First-principles data

Formula & System & Functional & Remark & Result \\
\hline
O vacancy with added NH near the interface of HfO2/SiO2 on Si(001) & interface 1 (upper Si(001) against SiO$_2$) + 0.1 Å into a-SiO$_2$ & r²SCAN & one site in one model; not checked against measurements & binding energy (positive if bound) relative to a free NH radical, charge 0 before and after 5.36 eV; E$_b$ (positive = bound) vs. free NH radical, E$_F$ = E$_{VBM}$ of Si 5.36 eV; binding energy of NH relative to the free radical (positive = bound), Fermi energy at the Si gap centre 5.36 eV; binding energy (positive if bound) relative to a free NH radical, Fermi level at the CBM of Si 5.36 eV \\
a regular Si-Si bond with added NH near the interface of SiO2 on Si0.75Ge0.25(001) strained to Si & 1.6 Å into the Si0.75Ge0.25 from interface 1 & r²SCAN & one site in one model; a lower structure may be missing; not checked against measurements & binding energy (positive if bound) relative to a free NH radical, charge 0 before and after 4.80 eV; E$_b$ (positive = bound) vs. free NH radical, E$_F$ = E$_{VBM}$ of Si$_{0.75}$Ge$_{0.25}$ 4.80 eV; binding energy relative to an isolated NH radical (positive if bound), E$_F$ at the middle of the Si$_{0.75}$Ge$_{0.25}$ gap 4.80 eV; binding energy (positive if bound) relative to a free NH radical, Fermi level at the CBM of Si$_{0.75}$Ge$_{0.25}$ 4.80 eV \\